{"formula": "(001)-oriented Bi2Ni3Te2 surface", "sg": "C2/m, no. 12", "case": "11.5-Å-thick slab", "xc": "DFT-HSE06", "E_vac − EF [eV]": 4.42}
{"formula": "Mg2Zr2Ti", "sg": "I4/mmm", "case": "(110) surface, 8.5 Å film", "xc": "DFT-r2SCAN", "calculated E_gap [eV]": 0.00}
{"formula": "(010)-oriented CdMgS2 surface", "sg": "Pmmn, no. 59", "case": "15.9-Å-thick slab", "xc": "DFT-HSE06", "surface energy [J/m²]": 0.37}
{"formula": "Zn2CdBe2Se5", "sg": "R3m, no. 160", "case": "neutral Se vacancy (next to 4 Zn), 40-site supercell, all Δμ = 0 relative to the elemental phases", "xc": "r2SCAN+SOC", "remark": "doubtful: it includes the strain energy of another functional's geometry", "defect formation enthalpy ΔHf [eV]": 4.00}
{"formula": "Pt4S3Se5", "sg": "Pm, no. 6", "case": "sheet, 1-layer", "xc": "r2SCAN+D3(BJ)", "remark": "doubtful", "ionisation energy [eV]": 5.99}
{"formula": "(010)-oriented TiZnO3 surface", "sg": "P-1, no. 2", "case": "9.7-Å-thick slab", "xc": "DFT-PBEsol", "surface energy [J/m²]": 0.59}
{"formula": "(100)-oriented AgPdSc surface", "sg": "I4mm, no. 107", "case": "8.5-Å-thick slab", "xc": "DFT-PBEsol", "surface energy [J/m²]": 1.64}
{"formula": "CuNi6Ir", "sg": "P4/mmm, no. 123", "case": "Fe on the Ni site (next to 4 Ir and 8 Ni), on 1 of 24 sublattice sites", "xc": "BEEF-vdW", "remark": "doubtful", "net spin magnetization integrated over the cell [Bohr magnetons]": 16.29}
{"formula": "Zn3HgS4", "sg": "Pmn21, no. 31", "case": "Cu on the Zn site (site 1 of 2), on 1 of 12 sublattice sites", "xc": "r2SCAN+rVV10", "net spin magnetization integrated over the cell [Bohr magnetons]": 0.938, "maximum local spin moment [Bohr magnetons]": 0.355}
{"formula": "(100)-oriented AlCoLa surface", "sg": "Pbcm, no. 57", "case": "16.7-Å-thick slab", "xc": "DFT-r2SCAN", "electronic DOS in a window of about ±0.2 eV centered on the Fermi energy [states/eV per atom]": 0.714}
{"formula": "GaPd2LaGe", "sg": "P4/nmm, no. 129", "case": "neutral Pd vacancy (5-fold site), 30-site supercell, all Δμ = 0 relative to the elemental phases", "xc": "DFT-PBEsol", "defect formation enthalpy ΔHf [eV]": 1.90}
{"formula": "CaMg2Cu2", "sg": "I4/mmm", "case": "(100) surface, 6.2 Å film", "xc": "DFT-PBEsol", "electronic DOS in a window of about ±0.2 eV centered on the Fermi energy [states/eV per atom]": 0.458}
{"formula": "PtSnHfSe6", "sg": "R3, no. 146", "case": "sheet, thickness of 2 layers", "xc": "HISS", "conduction band minimum below the vacuum level [eV]": 4.70}
{"formula": "(110)-oriented Al3FeMn2 surface", "sg": "P4/mmm, no. 123", "case": "6.0-Å-thick slab", "xc": "DFT-r2SCAN", "remark": "doubtful: it includes the strain energy of another functional's geometry", "surface energy [J/m²]": 1.69}
{"formula": "Zr2O", "case": "(010) film, ~8 Å thick, outermost Zr replaced by Ti", "xc": "PBEsol+SOC", "E_vac − EF [eV]": 3.54}
{"formula": "L21 AlNi2Sc", "xc": "DFT-r2SCAN", "lattice parameter along the a axis [Å]": 6.007, "density [g/cm^3]": 5.801, "mean NN distance [Å]": 2.601, "minimum interatomic distance [Å]": 2.601, "experimental value": "a = 5.99 Å (MnCu2Al type)"}
{"formula": "Na4Se3S", "sg": "P3m1", "xc": "DFT-PBEsol", "remark": "doubtful", "directionally averaged hole effective mass (harmonic mean) [mₑ]": 0.548}
{"formula": "Bi3SbS8", "sg": "Cm", "xc": "DFT (LDA)", "remark": "doubtful: it includes the strain energy of another functional's geometry", "ΔH_mix relative to BiS2 (C2/m) and SbS2 (C2/m) [meV per atom]": 2.065}
{"formula": "CaMg2PAs", "sg": "P3m1", "case": "neutral Mg vacancy (next to 1 As and 3 P), 30-atom cell", "xc": "DFT-PBEsol", "calculated largest energy gap near the Fermi level [eV]": 1.272, "calculated occupied-unoccupied gap [eV]": 0.000}
{"formula": "MnLiNaBr2Cl2", "sg": "Pm, no. 6", "xc": "DFT-PBEsol", "atomic volume [Å³ per atom]": 23.4}
{"formula": "In2Au", "sg": "Fm-3m, no. 225", "case": "vanadium on the Au site, on 1 of 8 sublattice sites", "xc": "PET-OMat-S (machine-learned potential)", "ΔE_sub [eV]": 1.76}
{"formula": "PtSn2ZrSe8", "sg": "C2, no. 5", "case": "sheet, 1-layer", "xc": "DFT-HSE06", "remark": "doubtful", "effective mass of electrons [mₑ]": 0.51}
{"formula": "MnNi5", "sg": "P-62m", "case": "(10-10) surface, 14.8 Å film", "xc": "DFT-r2SCAN", "surface energy [J/m²]": 2.49}
{"formula": "Ga3In5As8", "sg": "Pmm2, no. 25", "case": "S on the As site (site 1 of 6), on 1 of 16 sublattice sites", "xc": "DFT-r2SCAN", "lattice parameter along the a axis [Å]": 4.200, "unit-cell parameter b [Å]": 8.458, "c-axis length [Å]": 11.88, "mean dopant–neighbour distance over the 4 closest atoms [Å]": 2.572, "lattice volume change on a per-atom basis [%]": 0.633}